Computed values

Compound	Symmetry	System	Theory	Remark	Isotropic ⁵⁷Fe hyperfine coupling a [MHz]	Axial ⁵⁷Fe hyperfine coupling b (A∥ = a + 2b) [MHz]
beta-Ga2O3	C2/m	Fe on Ga's site next to Li on Ga's site, charge -1, spin 2, on the Ga site with 4 O at a mean 1.84 Å and the Ga site with 6 O at a mean 2.00 Å, about C1 symmetry, nucleus: Fe with 6 O at 1.70 to 2.12 Å, part of the defect and with the most spin	PBEsol on HSE06 geometries	transition-metal guests' couplings missed their lab check; the orbital term is left out, and may be large	-14.8	-4.57